DFT results

| Compound | Space group | Case | Theory | Remark | Specific surface energy [J m-2] |
|---|---|---|---|---|---|
| Fe$_{2}$Co$_{3}$ (10$\bar{1}$1) surface | R$\bar{3}$m | 4.2 Å thick | DFT (LDA) | not the ground state; doubtful: it includes the strain energy of another functional's geometry | 3.48 |
| FeNi$_{5}$ (010) surface | Cmmm | 20.8 Å thick | DFT-HSE06 | doubtful: it includes the strain energy of another functional's geometry | 2.01 |